- vtms adsorbed on Al/Cu-terminated η2-CuAl(001) (axes b < c < a), vtms: vinyltrimethylsilane, SiC5H12: rev-vdW-DF2 zero-point energy change on adsorption -0.01 eV, net Bader charge on the adsorbate -1.35 e, work function change on adsorption (one adsorbate per 1.23 nm²) 0.17 eV, highest harmonic wavenumber of the adsorbate 3012 cm-1
- CH3Br(ads) on the mixed Sc–Si termination of ScSi(010) (unit cell edges c < a < b): rev-vdW-DF2 zero-point energy change on adsorption 0 eV, net Bader charge on the adsorbate -0.23 e, work function change on adsorption (one adsorbate per 1.16 nm²) -0.29 eV, highest harmonic wavenumber of the adsorbate 3111 cm-1
- Cu(hfac)(vtms) adsorbed on Al/Cu-terminated θ-CuAl2(101), hfac: hexafluoroacetylacetonate, vtms: vinyltrimethylsilane, SiC5H12: rev-vdW-DF2 (remark: some starts fell apart, so it may be short-lived) zero-point energy change on adsorption -0.07 eV, net Bader charge on the adsorbate -1.57 e, work function change on adsorption (one adsorbate per 1.88 nm²) -0.20 eV, highest harmonic wavenumber of the adsorbate 3125 cm-1
- Al(N(CH3)2)2(CH3) adsorbed on Al-terminated D023-ZrAl3(110): rev-vdW-DF2 zero-point energy change on adsorption 0.06 eV, net Bader charge on the adsorbate -0.90 e, work function change on adsorption (one adsorbate per 1.47 nm²) -0.57 eV, highest harmonic wavenumber of the adsorbate 3009 cm-1
- iPr-dad adsorbed on Ni/Si-terminated NiSi(010) (axes b < a < c), iPr-dad: 1,4-diisopropyl-1,4-diazabutadiene: rev-vdW-DF2 zero-point energy change on adsorption 0.06 eV, net Bader charge on the adsorbate -1.47 e, work function change on adsorption (one adsorbate per 1.73 nm²) -1.07 eV, highest harmonic wavenumber of the adsorbate 3021 cm-1
- AlH3(N(CH3)3) adsorbed at the Al-terminated (100) face of NiAl: rev-vdW-DF2 zero-point energy change on adsorption 0.07 eV, work function change on adsorption (one adsorbate per 1.0 nm²) -1.58 eV, highest harmonic wavenumber of the adsorbate 3043 cm-1
- CO2 adsorbed on Al-terminated Ni2Al3(10-11): rev-vdW-DF2 zero-point energy change on adsorption 0 eV, net Bader charge on the adsorbate -1.82 e, work function change on adsorption (one adsorbate per 1.21 nm²) 0.44 eV, highest harmonic wavenumber of the adsorbate 1254 cm-1
- CHCCHCHCHO adsorbed on the Pt (111) facet: rev-vdW-DF2 zero-point energy change on adsorption 0.04 eV, net Bader charge on the adsorbate -0.30 e, work function change on adsorption (one adsorbate per 1.29 nm²) -0.79 eV, highest harmonic wavenumber of the adsorbate 3026 cm-1
- MoOBr(ads) on Mo5Si3(110) with Si termination: rev-vdW-DF2 zero-point energy change on adsorption 0.03 eV, net Bader charge on the adsorbate -1.06 e, work function change on adsorption (one adsorbate per 1.01 nm²) -0.25 eV, highest harmonic wavenumber of the adsorbate 461 cm-1
- Hacac adsorbed on Al/Ru-terminated RuAl(110), Hacac: acetylacetone (enol): rev-vdW-DF2 zero-point energy change on adsorption -0.01 eV, net Bader charge on the adsorbate -1.28 e, work function change on adsorption (one adsorbate per 1.01 nm²) -0.83 eV, highest harmonic wavenumber of the adsorbate 3390 cm-1